When Cu$_{3}$PSe$_{2}$S$_{2}$ [P$\bar{4}$2$_{1}$m] is calculated with the study of doping limits (r2SCAN, against HSE06's band edges), the p-type doping limit relative to the valence band maximum is -0.79 eV and the E$_{CBM}$ − E$_{pin}$ for n-type doping is 0.90 eV.
We ran r²SCAN on FeSi16C15 [Cm] and found that its bulk modulus is 208 GPa.
We ran r²SCAN on Li2Al2W3TeO16 [P2] and found that its volume per atom is 10.2 Å³/atom.
When an orthorhombic perovskite SrHfO$_{3}$(100) slab [Pnma] is calculated with r²SCAN, the surface formation energy is 1.43 J/m^2.
We ran r2SCAN+rVV10 on PbPtI6 [P-31c] and found that its theoretical minimum direct band gap is 1.00 eV.
When a TlBaBiTeO$_{6}$(001) slab [P4/nmm] is calculated with r2SCAN+rVV10, the surface formation energy is 0.68 J/m^2.
When LaTiN$_{2}$ [P4/nmm] is calculated with GGA-PBEsol, the volume per atom is 14.0 Å³/atom.
We ran DD-r2SCANH with spin-orbit coupling on Li2HgCl4 [Cmmm] and found that its DD-r²SCANH E$_{g}$(min. direct) − E$_{g}$(fundamental) is 0.08 eV.
We ran HSE on CeThO$_{4}$ [R$\bar{3}$m] and found that its theoretical minimum direct band gap is 3.65 eV.
When KNaCa$_{2}$Re$_{2}$O$_{10}$ [P4/nmm] is calculated with r²SCAN, the net magnetization is 0.00 μB per atom.
When ScZr$_{3}$C$_{3}$ [P2/m] is calculated with r2SCAN+rVV10, the formation energy from the elements is -0.86 eV atom⁻¹.
We ran r²SCAN on a Cs$_{2}$Ba$_{4}$CuZn$_{4}$Ge$_{5}$Si$_{24}$(001) slab [I$\bar{4}$] and found that its surface formation energy is 0.90 J/m^2.